We ran PBEsol on HSE06 geometries on the Zn-vacancy pair (Zn_Ga–V_As) in cubic GaAs (charge -1, spin 1/2, about Cs symmetry, nucleus: As with 4 Ga at 2.45 to 2.49 Å, 2.49 Å from the atom with the most spin) (remark: this charge is never the stable one; the isotropic part lacks core polarization; in a test radical the isotropic part was over 25% off the all-electron value) and found that its isotropic hyperfine coupling to arsenic-75 is 116 MHz and its ⁷⁵As dipolar hyperfine coupling A_dip (A∥ = A_iso + 2A_dip) is 13.9 MHz.